Simulation summary

With B3LYP-D4/C-PCM with no outer waters, we obtain for aqueous [Mn(HO2)2(H2O)4]⁺ (octahedral, quintet, ligand bound by 2 O, protonated at O ×2; ligand, in any protonation state: peroxide) a highest vibrational wavenumber in the harmonic approximation of 3831 cm^-1.
Calculations on the breakup of free RuF(CO)2⁺ into the CO⁺ fragment ion and its neutral partner RuF(CO) with ωB97M-V//ωB97X-D3(BJ) (remark: not checked against measurements; a ground state's spin is unsure) yield an energy of dissociation at 0 K of 7.31 eV.
With a collision-limit estimate on ωB97M-V//PBE0-D3(BJ), we obtain for the gas-phase reaction Sn(tBu)(NMe2)3 → Sn(NMe2)3 + tBu (remark: not checked against measurements) a common logarithm of an upper bound on the high-pressure-limit rate constant in s⁻¹ at 200 °C of -4.3, a common logarithm of an upper bound on the high-pressure-limit rate constant in s⁻¹ at 300 °C of 0.0 and a common logarithm of an upper bound on the high-pressure-limit rate constant in s⁻¹ at 400 °C of 3.1.
With RPBE//rev-vdW-DF2, we obtain for the elementary step Ti(CH3)Cl3* → Ti(CH2)Cl3* + H* on the Al-terminated (110) surface of γ-TiAl (remark: this method puts whole depositions too far uphill) an energy of reaction with all species adsorbed separately of 0.30 eV.
With ωB97X-D3(BJ), we obtain for gaseous Ni(dmap)⁻ (triplet, anion of: (1-dimethylamino-2-propoxo)nickel) (remark: a ground state's spin is unsure) an energy of zero-point vibrations of 4.667 eV.
Calculations on Li_i in amorphous SnO2 (charge q = +1, average of all cells) with DFT (r2SCAN) (remark: a learned potential made the glass) yield a Bader charge of Li in the initial state of the migration of 0.90 e, a total spin moment at the initial state (IS) of the hop of 0 Bohr magnetons, a first-neighbor distance of Li at the starting point of the migration path of 1.88 Å and a distortion energy of the amorphous matrix in the initial state of migration of 0.51 eV.
With hybrid DFT (HSE06), we obtain for interstitial O near the interface of amorphous Al2O3 on amorphous InGa3Zn2O8 (0.9 Å into the amorphous InGa3Zn2O8 from interface 2, bonded to 1 Al + 1 Ga + 1 O at charge +2, bonded to 1 Ga + 1 In + 1 Zn at charge -2) (remark: one site in one model; a metastable level; the glass itself may hold the carrier; includes a wider rearrangement of the stack; the defect moves or rebonds away from this site; not converged with the cell's size; its depth differs with its charge; this method missed its lab check; includes rebonding) a mass-weighted distortion ΔQ (0/-1) of 26.1 amu^½ Å.
With ωB97X-D3(BJ), we obtain for gaseous GaClBr⁻ (singlet, anion of: bromochlorogallium) a distance between the gallium and chlorine atoms of 2.351 Å, a distance between the gallium and bromine atoms of 2.535 Å and a Br–Ga–Cl interatomic angle of 98 °.
Calculations on a rutile cell of 8 TiO2 formula units with 2 Ti replaced with Ga and 1 O atom removed (coherent (110) epitaxy on SnO2, most stable of the configurations tested, P1, ideal rutile setting with a ≤ b) with r2SCAN+rVV10 (remark: not checked against measurements; for one orientation of the dopants; undoped rutile TiO2 comes out much too soft; includes local shifts around the defects) yield an average a-axis polar displacement of titanium atoms of 0.138 Å, an average polar displacement of Ti along b of 0.041 Å and a mean polar displacement Δ_Ti along c of 0.037 Å.
Calculations on Hf0.5Zr0.5O2 with the monoclinic P21/c structure and dual cation substitution by Al (12.5%) and Nb (12.5%) (unstressed, disorder represented by a single Hf12Zr12Al4Nb4O64 quasirandom cell) with HSE06 on r2SCAN+rVV10 geometries (remark: not checked against measurements) yield a top of the occupied states relative to that of the polar Pca2_1 phase, anion-aligned of 0.02 eV and a ΔE_CBM vs polar Pca21 phase (anion alignment) of -0.17 eV.
With ωB97X-D3(BJ), we obtain for gaseous GaCl2(Me-amd)⁺ (doublet, cation of: dichloro(N,N'-dimethylacetamidinato)gallium) a distance from central Ga to ligand Cl of 2.099 Å, a distance from central Ga to ligand N of 2.063 Å, a Cl–Ga–Cl interatomic angle of 130 °, a Cl–Ga–N interatomic angle of 111 ° and a N–Ga–N interatomic angle of 63 °.
With optB88-vdW//rev-vdW-DF2, we obtain for WF4* dissociation to WF3* + F* at the (110) surface of tungsten (remark: the same calculation in rev-vdW-DF2 missed its lab check) an activation energy (E_a) relative to the adsorbed reactant state of 0.67 eV and an E_TS relative to the gas-phase reactant of -3.66 eV.
Calculations on a single Cu adatom on Si(100)-(2×1):H (1 H per Si dimer atom) with HSE06//r2SCAN+rVV10 (remark: the same calculation in r2SCAN+rVV10 missed its lab check on barriers; the adatom is metastable, as it's lower once it enters or rearranges the surface; it may sink or react before it hops; may depend on the cell and k-mesh) yield an E_d (hopping, easiest direction) of 0.047 eV.
Calculations on an O–Cl defect pair (O_{i}–Cl_{O}) in alpha-Al2O3 (R-3c, No. 167) (defect charge of +1) with DFT (r2SCAN) (remark: such values missed their lab check) yield an initial-state O 1s BE shift vs. pristine bulk (one atom, 2.9 Å from defect center) of 0.43 eV, an initial-state O 1s BE shift vs. pristine bulk (one atom, 3.2 Å from defect center) of 0.52 eV, an initial-state O 1s BE shift vs. pristine bulk (one atom, 3.5 Å from defect center) of 0.26 eV, an initial-state O 1s BE shift vs. pristine bulk (one atom, 3.8 Å from defect center) of 0.01 eV and an initial-state O 1s BE shift vs. pristine bulk (one atom, 5.3 Å from defect center) of 0.61 eV.
With rev-vdW-DF2//r2SCAN+rVV10, we obtain for the reaction O-H* + RuCpEt(CO)2 → O-Ru(C5H5)(CO)2* + C2H6 (RuCpEt(CO)2 = dicarbonyl(cyclopentadienyl)(ethyl)ruthenium) on methylated a-SiO2 (SiOCH model) with 2.8 Si-CH3 and 1.4 OH per nm² (lateral cell area: 1.45 nm²) (remark: r2SCAN+rVV10 missed its lab check on barriers; a lower path may exist; one patch of a glass that a learned potential made; the slab may have a lower form) an activation barrier relative to the adsorbed state of 1.54 eV and an energy of the transition state with respect to the separated reactants of 0.84 eV.
With HISS, we obtain for an O vacancy with 2 N in place of 2 O beside it near the interface of amorphous Al2O3 on amorphous InGaZnO4 (5.1 Å into the amorphous Al2O3 from interface 1) (remark: one site in one model; a metastable level in HSE06; the glass itself may hold the carrier; the defect moves or rebonds away from this site; includes a wider rearrangement of the stack; the same calculation in HSE06 missed its lab check) an ε(+2/+1) − E_VBM, a-InGaZnO4 of 3.09 eV.
Calculations on surface decomposition of CH3N(CH3)CH2CH2NCH3* to CH3N(CH3)CH2CHNCH3* + H* on the Si termination of CoSi2(111) with harmonic transition-state theory on optB88-vdW//rev-vdW-DF2 (remark: the same calculation in rev-vdW-DF2 missed its lab check on barriers) yield a base-10 logarithm of the forward reaction rate constant in s⁻¹ at 200 °C of 3.7, a base-10 logarithm of the forward reaction rate constant in s⁻¹ at 300 °C of 5.5, a base-10 logarithm of the forward reaction rate constant in s⁻¹ at 400 °C of 6.7 and a log10 of the reverse reaction rate per site in s⁻¹ at unit coverages and 300 °C of 6.0.
Calculations on the gas-phase reaction [WOCl4]2 → 2 WOCl4 with a collision-limit estimate on r2SCAN-D4//PBE0-D3(BJ) (remark: not checked against measurements; at the collision or kT/h limit) yield a common logarithm of an upper bound on the high-pressure-limit rate constant in s⁻¹ at 200 °C of 13.0.
With DFT (LDA), we obtain for wurtzite GaN with Sc on 25% of the cation sites ((0001) film at 0% biaxial strain, one quasi-random Ga36Sc12N48 cell) (remark: not checked against measurements) an a lattice parameter of 3.239 Å and a c of 5.148 Å.
Calculations on the reaction [C2H3O2]* + Ru(EtCp)2 → EtCp* + [C2H3O2]Ru(EtCp)* (Ru(EtCp)2 = bis(ethylcyclopentadienyl)ruthenium) at a full inhibitor layer of acetic acid (bound by AcOH → C2H3O2* + ½ H2; 6.7 per nm²) on clean Cu(111) (lateral cell area: 1.48 nm²) with rev-vdW-DF2//r2SCAN+rVV10 (remark: not checked against measurements; a surface atom is drawn up, over an unknown barrier; from a constrained structure, not a true saddle) yield an energy of the transition state with respect to the separated reactants of 4.14 eV and an activation barrier relative to the adsorbed state of 4.54 eV.
Calculations on the reaction Ti(N(CH3)2)Cp(NH)* → Ti(HN(CH3)2)CpN* on N/Ti-terminated TiN(100) with RPBE//rev-vdW-DF2 (remark: this method puts whole depositions too far uphill) yield an energy of reaction with all species adsorbed separately of 1.32 eV.
With RPBE//rev-vdW-DF2, we obtain for the reaction Ru(CH3C(O)CHC(CH2)O)(acac)2* → Ru(acac)2* + CH3C(O)CHC(CH2)O* on Ru(0001) (acac: acetylacetonate) (remark: close to its periodic image, so may depend on the cell's size; the barrier may be too low, as DFT didn't follow the whole path) an activation energy (E_a) relative to the adsorbed reactant state of 0.37 eV.
Calculations on a Zn atom (bonded to 4 O; 3.79 Å from the defect) at an O vacancy holding one H (charge -1; as H on metal; the missing O was bonded to 2 In and 1 Ga; nearest metals Ga at 1.9 Å, In at 2.0 Å, In at 2.2 Å, Zn at 3.3 Å and Zn at 3.4 Å) in amorphous InGaZnO4 of low density (4.75 g/cm³) with DFT (r2SCAN) (remark: not checked against measurements; a learned potential made the glass; the structure isn't a minimum in HSE06; metals trap two of the electrons, and in HSE06 such forms are almost never as stable as charge +1; without the cell's charged background, about 0.2 eV higher per unit of positive charge; with the core hole its sign may differ) yield an initial-state contribution to the Zn 1s binding energy shift from the average over Zn atoms in the defect-free film of -0.04 eV and a change in the atom's initial-state Zn 1s binding energy on introducing the defect of -0.48 eV.
With ωB97X-D3(BJ), we obtain for gaseous Mo(NtBu)2 (name: bis(tert-butylimido)molybdenum) (remark: a ground state's spin is unsure) a net atomic charge of molybdenum in the Hirshfeld scheme of 0.51 e, a Hirshfeld charge on each tert-butylimido ligand of -0.26 e, a Mo Hirshfeld spin population of 1.92 and a Hirshfeld spin population on each tert-butylimido ligand of 0.04.
Calculations on Al on C's site in C (Fd-3m) (in its lowest form at each charge) with DD-r2SCAN yield a (0/+) charge transition level above the VBM of 0.16 eV, a pressure coefficient of ε(+1/0) − E_V of 0 meV/GPa and a pressure coefficient of E_C − ε(+1/0) of 5 meV/GPa.
With DFT-PBEsol, we obtain for layered hexagonal phase of Al0.67Sc0.33N with a lanthanum cation fraction of 4.17%, constrained to stay flat (unstressed, disorder represented by a single Al30Sc16La2N48 quasirandom cell) (remark: not checked against measurements) a relative energy with respect to the wurtzite phase of 91.0 meV per formula unit.
Calculations on the gas-phase reaction IrCp(CO)(NH3) → IrCp(CO) + NH3 with ωB97M(2)//PBE0-D3(BJ) (remark: not checked against measurements; a ground state's spin is unsure) yield a bond dissociation enthalpy at 298 K of 164.5 kJ/mol.
Calculations on interstitial H (charge 0; as H on metal; nearest metals Zn at 1.7 Å, In at 2.0 Å, Zn at 3.1 Å, In at 3.2 Å and Ga at 3.3 Å) in amorphous phase of In-Ga-Zn-O with 2:1:2 cation stoichiometry with HSE06 on r2SCAN geometries (remark: not checked against measurements; a learned potential made the glass; the structure isn't a minimum in HSE06; this form is never the stable one in HSE06) yield a root-mean-square width of the entire electron spin resonance spectrum arising from indium, gallium and hydrogen hyperfine interactions of 29.3 mT, an rms width of the whole ESR spectrum from In, Ga and H hyperfine coupling with the dominant nucleus omitted of 17.7 mT and a spin-density participation ratio normalised to a cell of about 160 atoms of 0.045.
With PBEsol + Boltzmann transport, we obtain for θ-TaN (remark: the same calculation in r2SCAN missed its lab check) a λ_a at 295 K, electron mean free path from (ρλ)_a/ρ_ph,a of 66.3 nm, an electron mean free path in the c direction at 295 K, as the ρλ product over the electron-phonon resistivity of 81.3 nm, an a-axis electron mean free path at 295 K (current-weighted average) of 90.0 nm and a c-axis electron mean free path at 295 K (current-weighted average) of 101 nm.
Calculations on the reaction O-H* + Ru(EtCp)2 → O-Ru(EtCp)* + EtCpH (Ru(EtCp)2 = bis(ethylcyclopentadienyl)ruthenium) on hydroxylated m-ZrO2(-111) surface (4.5 bridging OH/nm²) (supercell area 1.33 nm², p_gas = 10 Pa) with transition-state theory on r2SCAN+rVV10 (remark: this method missed its lab check on sticking probabilities) yield an Arrhenius E_a of the reaction from the adsorbed state at 250 °C of 1.81 eV, a log10 of the forward prefactor in s⁻¹ at 250 °C, with the adsorbed state as the initial state of 12.0, a log10 k_fwd (k_fwd in s⁻¹, adsorbed reactant) at 250 °C of -5.4, a decadic logarithm of the reverse reaction rate constant, k in s⁻¹, at 250 °C of 8.1 and a log10 γ (γ = reaction probability per collision) at 250 °C of -13.8.
With optB88-vdW//rev-vdW-DF2, we obtain for the dissociation of adsorbed CH2NH into adsorbed CHNH and H on Si/Ti-terminated C54 TiSi2(131) (a < b < c setting) (remark: the same calculation in rev-vdW-DF2 missed its lab check) an activation energy (E_a) relative to the adsorbed reactant state of 0.66 eV and an E_TS relative to the gas-phase reactant of -1.57 eV.
Calculations on SnO2 in the rutile structure (stress-free, space group P42/mnm, the ideal rutile cell's axes a ≤ b, single domain at 0 K and fixed strain) with DFT (LDA) (remark: the same calculation in r2SCAN+rVV10 missed its lab check) yield a static relative permittivity along the a axis of 12.9, a static dielectric constant along b of 12.9 and a static dielectric tensor component ε_cc of 10.0.